Computed values

* SrNiPdAs2 (P4/nmm): DFT (r2SCAN) electrons per atom (filled shells, As 4p) 3.9, band centre from the Fermi level (filled shells, As 4p) -3.74 eV
* Mg2ScTaN4 (P2/m): DFT (r2SCAN) electrons per atom (filled shells, Sc 3d) 1.4, band centre from the valence band top (filled shells, Sc 3d) -2.84 eV, electrons per atom (filled shells, Ta 5d) 2.7, band centre from the valence band top (filled shells, Ta 5d) -4.05 eV, electrons per atom (filled shells, N 2p) 4.5, band centre from the valence band top (filled shells, N 2p) -2.76 eV
* Y8RhGe3Te4 (R-3m): r2SCAN+rVV10 electrons per atom (filled shells, Y 4d) 1.9, band centre from the Fermi level (filled shells, Y 4d) -2.70 eV, electrons per atom (filled shells, Rh 4d) 8.5, band centre from the Fermi level (filled shells, Rh 4d) -2.48 eV, electrons per atom (filled shells, Ge 4s) 1.4, band centre from the Fermi level (filled shells, Ge 4s) -8.16 eV
* K3Ce(PO4)2 (P21/m): r2SCAN+U electrons per atom (filled shells, K 3p) 6.0, band centre from the valence band top (filled shells, K 3p) -13.72 eV, electrons per atom (filled shells, Ce 5d) 1.1, band centre from the valence band top (filled shells, Ce 5d) -5.49 eV, electrons per atom (filled shells, Ce 4f) 1.2, band centre from the valence band top (filled shells, Ce 4f) -0.26 eV
* CaRh2GaGe (P4/nmm): DFT (r2SCAN) electrons per atom (filled shells, Rh 4d) 8.5, band centre from the Fermi level (filled shells, Rh 4d) -2.76 eV, electrons per atom (filled shells, Ga 4s) 1.2, band centre from the Fermi level (filled shells, Ga 4s) -6.88 eV, electrons per atom (filled shells, Ga 4p) 2.1, band centre from the Fermi level (filled shells, Ga 4p) -3.42 eV
* La3Ga4Si6 (P-3m1): DFT (r2SCAN) electrons per atom (filled shells, La 5d) 2.2, band centre from the Fermi level (filled shells, La 5d) -2.61 eV, electrons per atom (filled shells, La 4f) 0.2, band centre from the Fermi level (filled shells, La 4f) -1.69 eV, electrons per atom (filled shells, Ga 4s) 1.0, band centre from the Fermi level (filled shells, Ga 4s) -7.14 eV
* CH10AlFN2O6P2 (Cmcm): r2SCAN+rVV10 electrons per atom (filled shells, N 2p) 4.3, band centre from the valence band top (filled shells, N 2p) -6.02 eV, electrons per atom (filled shells, H 1s) 0.5, band centre from the valence band top (filled shells, H 1s) -5.99 eV, electrons per atom (filled shells, Al 3p) 0.7, band centre from the valence band top (filled shells, Al 3p) -4.90 eV
* bromophenylboronic acid (P-1): r2SCAN+rVV10 electrons per atom (filled shells, O 2p) 4.9, band centre from the valence band top (filled shells, O 2p) -4.64 eV, electrons per atom (filled shells, Br 4p) 5.0, band centre from the valence band top (filled shells, Br 4p) -2.11 eV
* Ba2CeFeO6 (Fm-3m): r2SCAN+U electrons per atom (filled shells, Fe 3d) 5.6, band centre from the Fermi level (filled shells, Fe 3d) -5.99 eV, electrons per atom (filled shells, O 2p) 5.0, band centre from the Fermi level (filled shells, O 2p) -2.42 eV
* La6GeS4 (Cmcm): r2SCAN+rVV10 electrons per atom (filled shells, La 5d) 2.1, band centre from the Fermi level (filled shells, La 5d) -2.74 eV, electrons per atom (filled shells, La 4f) 0.2, band centre from the Fermi level (filled shells, La 4f) -2.28 eV, electrons per atom (filled shells, Ge 4s) 1.4, band centre from the Fermi level (filled shells, Ge 4s) -7.91 eV
* C14H10F2N2O2 (P21/c): r2SCAN+rVV10 electrons per atom (filled shells, C 2p) 2.7, band centre from the valence band top (filled shells, C 2p) -5.05 eV, electrons per atom (filled shells, H 1s) 0.7, band centre from the valence band top (filled shells, H 1s) -6.27 eV, electrons per atom (filled shells, O 2p) 4.7, band centre from the valence band top (filled shells, O 2p) -3.14 eV
* Zr3BP (Cmcm): DFT (r2SCAN) electrons per atom (filled shells, Zr 4d) 3.0, band centre from the Fermi level (filled shells, Zr 4d) -1.96 eV, electrons per atom (filled shells, B 2p) 2.5, band centre from the Fermi level (filled shells, B 2p) -1.90 eV, electrons per atom (filled shells, P 3p) 3.8, band centre from the Fermi level (filled shells, P 3p) -3.66 eV
* Ta5GeSi2 (I4/mcm): DFT (r2SCAN) electrons per atom (filled shells, Si 3p) 2.9, band centre from the Fermi level (filled shells, Si 3p) -4.67 eV
* FePS (Pmn21): DFT (r2SCAN) electrons per atom (filled shells, Fe 3d) 6.9, band centre from the Fermi level (filled shells, Fe 3d) -2.26 eV, electrons per atom (filled shells, P 3p) 3.4, band centre from the Fermi level (filled shells, P 3p) -4.29 eV, electrons per atom (filled shells, S 3p) 4.4, band centre from the Fermi level (filled shells, S 3p) -5.01 eV
* Zr5Si3P (P63/mcm): DFT (r2SCAN) electrons per atom (filled shells, Zr 4d) 3.2, band centre from the Fermi level (filled shells, Zr 4d) -2.19 eV, electrons per atom (filled shells, Si 3p) 3.0, band centre from the Fermi level (filled shells, Si 3p) -2.62 eV, electrons per atom (filled shells, P 3p) 3.5, band centre from the Fermi level (filled shells, P 3p) -4.09 eV
* Ca4As3 (Pbam): r2SCAN+rVV10 electrons per atom (filled shells, As 4s) 1.8, band centre from the valence band top (filled shells, As 4s) -9.67 eV, electrons per atom (filled shells, As 4p) 4.8, band centre from the valence band top (filled shells, As 4p) -1.66 eV
* SrMgPd2Ga (I-4m2): DFT (r2SCAN) electrons per atom (filled shells, Pd 4d) 9.5, band centre from the Fermi level (filled shells, Pd 4d) -3.23 eV, electrons per atom (filled shells, Ga 4s) 1.5, band centre from the Fermi level (filled shells, Ga 4s) -6.33 eV, electrons per atom (filled shells, Ga 4p) 2.6, band centre from the Fermi level (filled shells, Ga 4p) -2.82 eV
* Hf4SiC2S (P-6m2): DFT (r2SCAN) electrons per atom (filled shells, S 3p) 4.6, band centre from the Fermi level (filled shells, S 3p) -5.55 eV
* Tl6TeO12 (R-3): DFT (r2SCAN) electrons per atom (filled shells, Tl 6s) 0.8, band centre from the valence band top (filled shells, Tl 6s) -5.01 eV, electrons per atom (filled shells, Tl 6p) 0.7, band centre from the valence band top (filled shells, Tl 6p) -2.77 eV, electrons per atom (filled shells, Te 5s) 0.7, band centre from the valence band top (filled shells, Te 5s) -9.08 eV
* MgPd8In2 (C2/m): DFT (r2SCAN) electrons per atom (filled shells, Pd 4d) 9.4, band centre from the Fermi level (filled shells, Pd 4d) -2.63 eV, electrons per atom (filled shells, In 5s) 1.1, band centre from the Fermi level (filled shells, In 5s) -6.40 eV, electrons per atom (filled shells, In 5p) 2.0, band centre from the Fermi level (filled shells, In 5p) -3.74 eV
* PdSBrCl (P-1): r2SCAN+rVV10 electrons per atom (filled shells, Cl 3p) 5.4, band centre from the valence band top (filled shells, Cl 3p) -3.07 eV
* Ca3Pt7Al2 (R-3m): DFT (r2SCAN) electrons per atom (filled shells, Pt 5d) 9.1, band centre from the Fermi level (filled shells, Pt 5d) -3.45 eV, electrons per atom (filled shells, Al 3p) 2.3, band centre from the Fermi level (filled shells, Al 3p) -4.32 eV
* CaPt2GaGe (P4/nmm): DFT (r2SCAN) electrons per atom (filled shells, Pt 5d) 9.0, band centre from the Fermi level (filled shells, Pt 5d) -3.88 eV, electrons per atom (filled shells, Ga 4s) 1.4, band centre from the Fermi level (filled shells, Ga 4s) -6.93 eV, electrons per atom (filled shells, Ga 4p) 2.4, band centre from the Fermi level (filled shells, Ga 4p) -3.49 eV
* LiBF4 (P3121): DFT (r2SCAN) electrons per atom (filled shells, B 2p) 0.8, band centre from the valence band top (filled shells, B 2p) -4.07 eV, electrons per atom (filled shells, F 2p) 5.6, band centre from the valence band top (filled shells, F 2p) -1.76 eV
* BaCuAuSn2 (I-4m2): DFT (r2SCAN) electrons per atom (filled shells, Ba 5p) 6.0, band centre from the Fermi level (filled shells, Ba 5p) -13.59 eV, electrons per atom (filled shells, Cu 3d) 9.8, band centre from the Fermi level (filled shells, Cu 3d) -2.83 eV, electrons per atom (filled shells, Au 5d) 9.7, band centre from the Fermi level (filled shells, Au 5d) -4.92 eV
* Zr4GaAsN2 (P-6m2): DFT (r2SCAN) electrons per atom (filled shells, Zr 4d) 2.8, band centre from the Fermi level (filled shells, Zr 4d) -3.08 eV, electrons per atom (filled shells, Ga 4s) 1.2, band centre from the Fermi level (filled shells, Ga 4s) -6.24 eV, electrons per atom (filled shells, Ga 4p) 2.2, band centre from the Fermi level (filled shells, Ga 4p) -2.32 eV
* Zr2NbC2 (C2/m): DFT (r2SCAN) electrons per atom (filled shells, Zr 4d) 2.8, electrons per atom (filled shells, Nb 4d) 4.0, band centre from the Fermi level (filled shells, Nb 4d) -2.40 eV, electrons per atom (filled shells, C 2p) 3.3, band centre from the Fermi level (filled shells, C 2p) -3.24 eV
* ilmenite-type silver antimonate: DFT (r2SCAN) electrons per atom (filled shells, Ag 4d) 9.9, band centre from the valence band top (filled shells, Ag 4d) -1.34 eV, electrons per atom (filled shells, Sb 5s) 0.7, band centre from the valence band top (filled shells, Sb 5s) -8.90 eV, electrons per atom (filled shells, Sb 5p) 1.1, band centre from the valence band top (filled shells, Sb 5p) -5.51 eV
* La2IrS (R-3m): r2SCAN+rVV10 electrons per atom (filled shells, La 5d) 2.0, band centre from the Fermi level (filled shells, La 5d) -3.04 eV, electrons per atom (filled shells, La 4f) 0.2, band centre from the Fermi level (filled shells, La 4f) -2.37 eV, electrons per atom (filled shells, Ir 5d) 8.1, band centre from the Fermi level (filled shells, Ir 5d) -2.46 eV
* C17H12ClNO2 (P-1): r2SCAN+rVV10 electrons per atom (filled shells, N 2p) 3.4, band centre from the valence band top (filled shells, N 2p) -6.96 eV, electrons per atom (filled shells, Cl 3p) 5.1, band centre from the valence band top (filled shells, Cl 3p) -3.87 eV
* Na4Sn3F10 (C2/c): DFT (r2SCAN) electrons per atom (filled shells, Sn 5s) 1.6, band centre from the valence band top (filled shells, Sn 5s) -3.36 eV, electrons per atom (filled shells, Sn 5p) 1.0, band centre from the valence band top (filled shells, Sn 5p) -2.90 eV, electrons per atom (filled shells, F 2p) 5.7, band centre from the valence band top (filled shells, F 2p) -3.66 eV
* La2ZnScSe5 (Cmc21): DFT (r2SCAN) electrons per atom (filled shells, Se 4p) 4.7, band centre from the Fermi level (filled shells, Se 4p) -4.36 eV